Within DD-PBE0 on HSE06 geometries, Ge on Al's site next to N on O's site in α-Al2O3 (R-3c) (charge +1, spin 1/2, about C1 symmetry, nucleus: Al with 5 O at 1.82 to 1.98 Å and 1 N at 2.05 Å, 2.05 Å from the atom with the most spin) (remark: the sign means little, as η is near 1) is found to have an aluminum-27 nuclear quadrupole coupling eQV_zz/h of -3.72 MHz. The reaction Si-N + H2 → Si-H + H-N of one molecule with one Si-N bond in amorphous Hf2Si2O5N2 (at one 1.68 Å bond picked for a low transition state, with the attacked Si bonded to 2 O and 2 N, and the leaving N to 2 Si and 1 Hf at angles of 121° and 128° to the bond) was studied in transition-state theory on r²SCAN+rVV10 (remark: not checked against measurements; a learned potential made the glass; other bonds change too; the search is unsure in glasses with a metal; the attacked bond doesn't fully break; no tunnelling or back reaction), where its log₁₀ of the pseudo-first-order rate constant per bond in s⁻¹, in equilibrium with gas at 1 bar and 400 °C equals -4.9 and its log₁₀ of the pseudo-first-order rate constant per bond in s⁻¹, in equilibrium with gas at 1 bar and 900 °C equals -0.2. hexafluorobutadiene adsorbed on bare monoclinic HfO2(001) (coverage 0.95 per nm², intact) was studied in RPBE-D3//r²SCAN+rVV10 (remark: not checked against measurements; the surface is metastable, as it has a lower form; at best metastable, as a reacted form is lower in r2SCAN+rVV10; a bond of the surface opens), where its ΔE_ads (negative means binding) equals -1.17 eV. Within r²SCAN, hexagonal SiC (P63mc) (wurtzite structure, in shear on (0001) along [2-1-10], other stresses relaxed) is found to have a minimum phonon frequency over q-points commensurate with a small supercell at a shear strain of 28% (excluding acoustic modes at Γ, imaginary given as negative) of 3.79 THz. Within B3LYP-D4/C-PCM with no outer waters, [La(H3SiO4)2(H2O)6]⁺ in aqueous solution (square antiprismatic, singlet, ligand bound by 2 O, protonated at O ×6; ligand, in any protonation state: silicate) is found to have a largest harmonic vibrational wave number ν̃ of 3843 cm-1. oxygen vacancy near the GeO2/Ge(001) interface (4.1 Å into the amorphous GeO2 from interface 1, at a site bonded to 2 Ge, Fermi level at the VBM of Ge, against O2 molecules) was studied in r²SCAN (remark: one site in one model; not checked against measurements), where its formation energy (q = 0) equals 3.21 eV. A free-standing 2.91 nm thick (10-10) film of trigonal Al3Cu2 (P-3m1) (25 atomic layers, both faces Al-terminated, 300 K, current along [0001]) was studied in RPBE on rescaled r²SCAN geometries (remark: not checked against measurements), where its G_ball/W (ΔE_F = -0.2 eV) equals 15.2 G₀/nm, its G_ball/W (ΔE_F = -0.1 eV) equals 14.2 G₀/nm, its G_ball/W (ΔE_F = +0.1 eV) equals 14.7 G₀/nm and its G_ball/W (ΔE_F = +0.2 eV) equals 14.4 G₀/nm. Within PBEsol at r²SCAN's lattice, the Al-Cu pair (Al_{Zn}–Cu_{Zn}) in wurtzite ZnO (charge +1, Cs symmetry, local vibrational mode: the 2nd highest of 7) (remark: its lab check passed, but had no case like this) is found to have a harmonic frequency of 665 cm-1. Within DD-PBE0 on HSE06 geometries, the Sc-H pair (Sc_{Hf}–H_{i}) in ordered Hf0.5Zr0.5O2 (Pc) (polar orthorhombic phase, Hf and Zr in alternate (001) planes, charge +1, spin 1/2, about C1 symmetry, nucleus: O with 2 Hf at 2.02 to 2.23 Å and 1 Zr at 2.17 Å, 2.57 Å from the atom with the most spin) is found to have a ¹⁷O Fermi contact term of -15.0 MHz, a ¹⁷O anisotropic hfi parameter (A∥ − a)/2 of -17.3 MHz, an electric quadrupole interaction constant eQV_zz/h of O-17 of 1.99 MHz and a Voronoi spin population of the atom of 0.101 electrons. Within PBEsol at r²SCAN's lattice, the C-vacancy pair (C_{P}–V_{P}) in zinc-blende InP (charge +2, Cs symmetry) is found to have a mean C–In distance over 3 neighbors of the defect C atom in a 64-site cell with one k-point of 2.201 Å. In-site Be in rhombohedral GaInZnO4 (R3m) (ordered model, charge -1, Be relaxed off the site, no free-carrier scattering, 1e20 defects/cm³) was studied in PBEsol (partly with r²SCAN force constants) + T-matrix and Boltzmann transport (remark: the same calculation in r2SCAN missed its lab check on dopants that give free carriers; the defect's scattering is probably a little low; the real, disordered material conducts heat much less well), where its average defect scattering rate of 1 THz phonons from the force-constant difference alone equals 0.44 ns⁻¹, its average defect scattering rate of 1.5 THz phonons from the force-constant difference alone equals 2.6 ns⁻¹ and its average defect scattering rate of 2 THz phonons from the force-constant difference alone equals 24 ns⁻¹. Within transition-state theory on HSE06-D3(BJ)//r²SCAN+rVV10 with a ωB97M-V cluster correction, the etch step (*Ge)2(*GeI)GeI + HI(g) → (*Ge)(*GeI)GeI2 + *GeH (HI breaking the Ge-Ge back bond) on Ge(100)-(2×1), with one I on each dimer atom (1.28 nm² cell) (remark: r2SCAN+rVV10 missed its lab check on barriers; a higher saddle may lie on the way; a lower path may exist) is found to have a log10 of the elementary-step rate per free surface site in s⁻¹ from the gas at p = 1 Torr and T = 25 °C of -40.6, a log10 of the elementary-step rate per free surface site in s⁻¹ from the gas at p = 1 Torr and T = 250 °C of -21.9, a log10 of the elementary-step rate per free surface site in s⁻¹ from the gas at p = 1 Torr and T = 600 °C of -11.8, a log10 of the elementary-step rate constant in s⁻¹ from the adsorbed state at T = 25 °C of -35.8, a log10 of the elementary-step rate constant in s⁻¹ from the adsorbed state at T = 250 °C of -15.4 and a log10 of the elementary-step rate constant in s⁻¹ from the adsorbed state at T = 600 °C of -4.5. Within r²SCAN, O substituting for N at the Σ13 (510)[001] symmetric tilt grain boundary in rock-salt TiN (one solute atom per 0.91 nm²) (remark: not checked against measurements) is found to have a change in Griffith work of interfacial separation per solute atom (Rice-Wang, negative if embrittling), solute at the energetically preferred site on either fracture surface of -0.27 eV, a Δ(2γ_int), solute at its most stable site on either fracture surface of -0.05 J/m^2 and a surface segregation energy from a substitutional site in bulk TiN, solute at its most stable site on either fracture surface (negative if bound) of -0.71 eV. Be on Ga's site next to Sn on Ga's site in zinc-blende GaAs (F-43m) (charge 0, Cs symmetry) was studied in PBEsol at r²SCAN's lattice, where its mean Be–As distance over 4 neighbors of the defect Be atom in a 64-site cell with one k-point equals 2.276 Å. Within HSE, interstitial H in amorphous Sn-Zn oxide (Sn:Zn = 1:2) (154-atom sample no. 1, Fermi level at the conduction band minimum, against ½H2) (remark: a learned potential made the glass; the activation energy is too high, to judge by measurements on In-Ga-Zn oxides) is found to have a sum of the lowest formation energy and the long-range migration barrier, charge +1 of 0.09 eV. Within rev-vdW-DF2, atomic Cl adsorbed on Ni-terminated δ-Ni2Si(100) (axes b < a < c) precovered with 13.4 Si per nm² (1.05 nm² cell) (remark: the surface itself rearranges) is found to have a shortest adsorbate-to-substrate Cl–Si bond distance of 2.09 Å. Within HSE06 on r²SCAN geometries, an O atom (bonded to 1 In and 3 Zn; 3.02 Å from the defect) at an O vacancy holding two H (charge +2; as one H on metal and a hydroxyl; the missing O was bonded to 2 In and 2 Zn; nearest metals Zn at 1.9 Å, In at 2.4 Å, Zn at 2.7 Å, In at 2.7 Å and Zn at 3.1 Å) in amorphous InZnO_x (In/Zn = 1/2) (remark: such values missed their lab check; a learned potential made the glass) is found to have a NQCC C_Q for ¹⁷O of 2.37 MHz. a free-standing (010) slab of polar orthorhombic (Pca21) Hf0.5Zr0.5O2 with 6 cation layers (polar axis c, Hf and Zr in alternate planes, 2×1 cell, bare, doped with 2 Y for Hf and 1 O vacancy per 53 Å² cell, dopants in the second cation layer) was studied in r²SCAN+rVV10 (remark: this method missed its lab check; includes a move of the O vacancy to the surface; includes a rearrangement of a face with the dopants in the middle), where its E_seg (vs. film center, negative = favorable) equals 0.107 eV per Y. The Y-Zr pair (Y_{Al}–Zr_{Al}) in wurtzite AlN (charge -1, spin 1, about Cs symmetry, nucleus: Al with 4 N at 1.86 to 1.89 Å, 2.91 Å from the atom with the most spin, mean of 2 alike) was studied in PBEsol on HSE06 geometries (remark: sensitive to the k-mesh; the isotropic part lacks core polarization), where its isotropic hyperfine parameter a for ²⁷Al equals 5.31 MHz and its ²⁷Al dipolar hyperfine coupling b (A_∥ = a_iso + 2b) equals 0.96 MHz. Within PBEsol + Kubo-Greenwood, randomly placed Sb atoms on Al sites in Al (Fm-3m) (2.9 per 100 lattice sites, atoms at rest, averaged over directions) is found to have an electrical resistivity in the T → 0 limit of 2.6 μΩ-cm and a specific residual resistivity of the defects ρ_0/c of 0.90 μΩ cm per % of sites. Within HSE, P substitutional at the Mo site of freestanding single-layer 2H-MoS2 (remark: such values missed their lab check) is found to have an E(+1/0) - E_VBM of 0.30 eV, an E_CBM - E(+1/0) of 1.92 eV, a position of the +1/0 defect transition level relative to E_vac of -6.07 eV, an E(0/-1) - E_VBM of 1.22 eV, an E_CBM - E(0/-1) of 1.01 eV and a position of the 0/-1 defect transition level relative to E_vac of -5.16 eV. The reaction Si-H + HBr → Si-Br + H2 of one molecule with one Si-H bond in amorphous hydrogenated silicon with 10 at.% hydrogen content (simulated as H12Si108) (mean over 2 typical bonds) was studied in r²SCAN+rVV10 (remark: barely checked against measurements; a learned potential made the glass; some cells of the glass have a lower form; probably about 0.2 eV too low, to judge by coupled cluster on molecules; the molecule may have easier ways to react), where its ΔE‡ (relative to the separated gas molecule and glass) equals 1.25 eV. Zr-site Pd in monoclinic ZrO2 (P21/c) (charge -1, spin 1/2, about C1 symmetry, nucleus: Pd with 6 O at 1.97 to 2.25 Å, part of the defect and with the most spin) was studied in HSE, where its Voronoi spin population of the atom equals 0.665 electrons, its s contribution to the site's PAW-sphere spin magnetisation equals 0.002 electrons, its p-orbital spin population in the atom's PAW sphere equals -0.001 electrons and its integrated d spin density inside the atomic PAW sphere equals 0.656 electrons. Within HSE06 (partly with r²SCAN force constants) + T-matrix and Boltzmann transport, a substitutional Br atom in diamond cubic Si (Fd-3m) (charge +2, 1 unpaired electron, no free-carrier scattering, 1e20 defects/cm³) (remark: the same calculation in r2SCAN missed its lab check on dopants that give free carriers; leaves out scattering by the defect's spin or reorientation; from a small supercell, whose images affect the defect strongly; rough, as an atom is too loosely held to be harmonic) is found to have a phonon thermal conductivity k_ph at 300 K for a Casimir length of 20 nm of 12.9 W/(m·K), a phonon thermal conductivity k_ph at 300 K for a Casimir length of 100 nm of 22.7 W/(m·K) and a phonon thermal conductivity k_ph at 300 K for a Casimir length of 1000 nm of 30.8 W/(m·K).